Calculated properties

Si substituting for Sc at the Σ5 (310)[001] symmetric tilt grain boundary in L1_2-Al3Sc (solute replacing Sc at 1.9 Å from the GB plane, coverage of 1 atom per 1.06 nm²) was studied in r2SCAN meta-GGA (remark: not checked against measurements), where its E_seg vs. substitutional solute in bulk Al3Sc (E_seg < 0: segregation favored) equals -0.93 eV. Sc-site S at the coincidence interface of Al3Sc(111) on O-terminated α-quartz SiO2(0001) (Γ = 1/0.87 atoms/nm², 3:4 interface supercell, twisted by 30°, SiO2 lattice strained 1.7% and 1.7%) was studied in DFT (PBEsol) (remark: not checked against measurements; an idealized interface, with no sites tried inside the SiO2; the partner has distorted; a lower structure may exist; the solute relaxes over 1 Å off that site), where its min E_seg vs. substitutional solute in bulk Al3Sc (E_seg < 0: segregation favored) equals -2.82 eV.